Simulation summary

According to r2SCAN+U, 6H hexagonal perovskite Ba3Cr2MoO9 (absolute temperature 300 K) has a wavenumber below which modes carry 50% of the heat in a polycrystal with 100 nm grains of 73 1/cm and a wavenumber below which modes carry 90% of the heat in a polycrystal with 100 nm grains of 276 1/cm.

At the r2SCAN+SOC level, half-Heusler YPdSb (remark: The undoped crystal's own electrons and holes change the coefficient by 10 μV/K or more up to 10¹⁸ per cm³ at 300 K, up to 10¹⁹ at 600 K and up to 10²⁰ at 900 K, and the second set's often at heavier doping and lower temperature too. Those values hang on the gap, and on giving electrons and holes the same relaxation time. HSE06 gives these bands a gap of 0.34 eV) shows an intrinsic S at room temperature (DOS scattering model) of 349 uV/K, an intrinsic S at T = 600 K (DOS scattering model) of 192 uV/K and an intrinsic S at T = 900 K (DOS scattering model) of 140 uV/K.

According to r2SCAN+SOC, p-type transport in Ga2SbS4 in P4/nnc has a maximum power factor divided by relaxation time at room temperature of 9.8 ×10¹⁰ W/(m K² s), a maximum power factor divided by relaxation time at 600 K of 14 ×10¹⁰ W/(m K² s) and a maximum power factor divided by relaxation time at 900 K of 16 ×10¹⁰ W/(m K² s).

According to r2SCAN+rVV10, Ba2Ag2ThSe5 in C2/m (at 300 K) has a median group velocity of heat-carrying phonons along the direction of lowest thermal conductivity of 1.0 km/s and a median lifetime of phonons carrying heat along the worst-conducting direction of 20 ps.

At the DFT (r2SCAN) level, LaRu2Si2 in I4/mmm shows a ρ(300 K) of 17 μΩ·cm.

At the r2SCAN+rVV10 level, ScCl3 (scandium(III) chloride) in R-3 shows an average Sc vibrational frequency ω_av of 228 1/cm and an average Cl vibrational frequency ω_av of 179 1/cm.

At the r2SCAN and r2SCAN+rVV10 level, AgScTe2 in R3m shows a largest linear electro-optic coefficient of 1.27 pm/V, a maximum n³r of 39.9 pm/V and a max. EO figure of merit n³r/ε_r (ε_r parallel to the field) of 3.38 pm/V.

According to DFT (r2SCAN), CaPd(BO3)2 in R-3 has a F_vib including zero-point energy at 50 K of 100 meV per atom, a F_vib including zero-point energy at 100 K of 99 meV per atom, a F_vib including zero-point energy at 200 K of 93 meV per atom, a F_vib including zero-point energy at 298 K of 82 meV per atom, a F_vib including zero-point energy at 600 K of 17 meV per atom and a F_vib including zero-point energy at 1000 K of -120 meV per atom.